Formula  Space group  Case  Theory  Remark  Result
hexagonal BN  -  Niᵢ  DD-RSH-CAM  a lower state may be missing; this method missed its lab check  highest stable charge 2 e; lowest stable charge -2 e
W-substitutional Sn in freestanding ML 2H-WS₂  -  -  dielectric-dependent range-separated hybrid r2SCAN  -  highest stable charge 1 e; lowest stable charge -2 e
HfSiO₄  I4₁/amd  Bi_Hf  DD-RSH-CAM  this method missed its lab check  highest stable charge 1 e; lowest stable charge -1 e
α-Al₂O₃  -  Pb_Al  HSE06  this method missed its lab check  highest stable charge 1 e; lowest stable charge -1 e
Si  -  Mnᵢ  r2SCAN with HSE06 band edges  a lower state may be missing; a charge may not be stable  highest stable charge 2 e
molybdenite (MoS₂)  P6₃/mmc  Sn_S  r2SCAN+rVV10 with HSE06 band edges  -  highest stable charge 1 e; lowest stable charge -2 e
GeAsSe  Pnna  Clᵢ  HSE06  a lower state may be missing; this method missed its lab check  highest stable charge 1 e; lowest stable charge -1 e
AlSb  -  S_Sb  DD-RSH-CAM  this method missed its lab check  highest stable charge 1 e
MgO  -  Er_Mg  HSE06  a further charge may be stable; this method missed its lab check  highest stable charge 1 e; lowest stable charge 0.00 e
tetragonal rutile SnO₂  -  Gd_Sn  DD-RSH-CAM  a lower state may be missing; the carriers may be the host's own; a charge may not be stable; a further charge may be stable; this method missed its lab check  highest stable charge 1 e
MgAl2O4 spinel  Fd-3m  Hf on Mg's site  HSE06  a further charge may be stable  highest stable charge 2 e; lowest stable charge 0.00 e
anosovite-type Ta₃N₅  -  Sn_Ta, Wyckoff position 8f, coordinated by 6 N at 2.09 Å on average  DD-RSH-CAM  this method missed its lab check  highest stable charge 3 e; lowest stable charge -1 e